Within r2SCAN+rVV10, a loss peak (mostly the umbrella of CH3 bonded to Si) in the infrared difference spectrum (after less before, reacting groups only, field normal to the surface, 20 cm-1 line width) of the step O-SiMe3* + WF6 → O-WF5* + SiMe3F (earlier: SiMe3(NMe2) binds at O-H and loses NMe2 as HNMe2) on α-cristobalite SiO2(101) with a single-silanol density of 4.9 nm⁻² (1.6 nm² cell) (remark: not checked against measurements; the product may have lower forms) is found to have a per-cell reduction in infrared intensity I_IR, from peak height as a single-line equivalent of 16 km/mol.

Y-substituted InGaZnO4 (R3m, 11.1% of the Zn sublattice, 1.4×10²¹ cm⁻³) (crystal with Ga and Zn in separate layers, periodic array of neutral dopants, at the undoped r2SCAN lattice, no spin-orbit coupling) was studied in HSE06 on r2SCAN geometries (remark: not checked against measurements), where its free-electron count per dopant equals 1 and its calculated host bandgap before doping equals 2.995 eV.

B on Si's site next to Ge on Si's site in 4H-SiC (P63mc) (4H polytype, charge 0, spin 1/2, on the hexagonal site of Si and the hexagonal site of Si, about C1 symmetry, nucleus: B with 3 C at 1.64 to 1.67 Å, part of the defect, 2.42 Å from the atom with the most spin) was studied in HSE06, where its ¹¹B quadrupolar coupling constant C_Q equals 3.86 MHz, its nuclear quadrupole coupling asymmetry η equals 0.04, its net unpaired spin inside the atomic Voronoi polyhedron equals 0.025 electrons, its s contribution to the site's PAW-sphere spin magnetisation equals -0.001 electrons and its local p-channel spin population (PAW-sphere projection) equals 0.002 electrons.

Al(C2H5)2I adsorbed on Al/Cu-terminated θ-CuAl2(101) was studied in RPBE//rev-vdW-DF2 (remark: the same calculation in rev-vdW-DF2 missed its lab check on binding energies; a bond is so stretched that an adsorbate may be little more than its pieces), where its G_ads (harmonic), 10 Pa, 200 °C equals 0.73 eV, its G_ads (harmonic), 10 Pa, 300 °C equals 0.98 eV and its G_ads (harmonic), 10 Pa, 400 °C equals 1.24 eV.